DFT results

According to transition-state theory on r²SCAN+rVV10, the reaction O-H* + HfCp2Cl2 → O-Hf(C5H5)2Cl* + HCl (HfCp2Cl2 = dichlorobis(cyclopentadienyl)hafnium) at a full inhibitor layer of (dimethylamino)trimethylsilane (bound by SiMe3(NMe2) + H* → SiC3H9* + C2H7N; 2.8 per nm²) on a-SiO2 slab with 4.1 surface OH per nm² (1.45 nm² periodic slab, gas held at 10 Pa) (remark: not checked against measurements; a higher saddle may lie on the way; one patch of a glass that a learned potential made; the slab has a lower form; with estimated vibrations) has a log10 of the net rate per site in s⁻¹, ignoring competing reactions (150 °C) of -33.6, a log10 of the net rate per site in s⁻¹, ignoring competing reactions (250 °C) of -27.8 and a log10 of the net rate per site in s⁻¹, ignoring competing reactions (350 °C) of -23.8.